DFT results

r2SCAN+rVV10 gives YCCl (space group C2/m) an rms Fermi velocity of 7.13 10⁵ m/s, a smallest principal plasma frequency of 0.41 eV, a largest plasma energy ħω_p along any direction of 5.52 eV and an average in-plane plasma frequency of 4.84 eV.
DFT (r2SCAN) gives RbTlO(CO3) (space group P-6) a theoretical density of 5.72 g/cm^3 and a cohesive energy of the solid of 4.49 eV per atom.